First-principles data

Ba2Fe2OSe2F2 (I4/mmm) by r²SCAN => electric field gradient Vzz at Ba -1.78 ×10²¹ V/m², (Vxx − Vyy)/Vzz at the Ba site 0.04, Ba quadrupolar coupling magnitude 10.2 MHz, highest-frequency Ba NQR line 5.09 MHz, electric field gradient Vzz at Fe 10.3 ×10²¹ V/m², (Vxx − Vyy)/Vzz at the Fe site 0.05